Calculated properties

When the (110) surface of Ba4SrCa4 (I4/mmm) (ending in Ba2Ca over SrCa2) is calculated with r²SCAN, the WF is 2.36 eV.
We ran r2SCAN+rVV10 on a (001)-oriented surface of CaMnBi2 intermetallic (P4/nmm, no. 129) (Ca-terminated, with Bi beneath) and found that its WF is 2.19 eV.
When a (001)-oriented surface of Mg2RhZn intermetallic (Cmcm, no. 63) (Zn-terminated, with Mg2Rh beneath) is calculated with r²SCAN, the WF is 3.68 eV.
We ran r²SCAN on the (10-11) surface of MoRu3 (P-6m2) (ending in Ru over Mo) and found that its WF is 4.64 eV.
We ran r2SCAN+rVV10 on a (0001)-oriented surface of Zr5Te6 (zirconium telluride) (P-3m1, no. 164) (terminated by 3 Te, with 7 Zr, 3 Te, 3 Te, 3 Te and Zr beneath) and found that its WF is 4.20 eV.
We ran r²SCAN on a (101)-oriented surface of CrFeCoGe (chromium iron cobalt germanide) (Imm2, no. 44) (Fe-terminated, with Ge beneath) and found that its WF is 3.22 eV.
We ran r²SCAN on the (010) surface of Y2Mo3Si4 (P21/c) (ending in YMo over Si) and found that its WF is 3.26 eV.
When a (100)-oriented surface of TiFeRhGa intermetallic (F-43m, no. 216) (TiGa-terminated, with FeRh beneath) is calculated with r²SCAN, the WF is 3.93 eV.
We ran r²SCAN on a (111)-oriented surface of Ca19Ag8N7 (calcium silver nitride) (Fm-3m, no. 225) (N-terminated, with Ca6Ag3 beneath) and found that its WF is 3.26 eV.
We ran r²SCAN on a (0001)-oriented surface of Zr4AlC3 (zirconium aluminum carbide) (P63/mmc, no. 194) (Al-terminated, with Zr beneath) and found that its WF is 4.32 eV.
When the (001) surface of SrLaPt2 (Amm2) (ending in Sr over Pt) is calculated with r²SCAN, the WF is 2.00 eV.
We ran r²SCAN on a (010)-oriented surface of Y3MnB7 (yttrium manganese boride) (Cmcm, no. 63) (terminated by 2 B, with Y beneath) and found that its WF is 3.13 eV.
When a (0001)-oriented surface of YMn6Ge6 (yttrium manganese germanide) (P6/mmm, no. 191) (Ge-terminated, with 3 Mn beneath) is calculated with r²SCAN, the WF is 4.66 eV.
We ran r²SCAN on the (010) surface of WRu3 (Pmmn) (ending in WRu over 2 Ru) and found that its WF is 4.29 eV.
We ran r²SCAN on the (111) surface of ScNi4Sn (F-43m) (ending in Sn over Ni) and found that its WF is 4.55 eV.
We ran r2SCAN+rVV10 on a (100)-oriented surface of anti-Th3P4-type La4Bi3 (terminated by a half layer of La, with 2 Bi beneath) and found that its WF is 3.22 eV.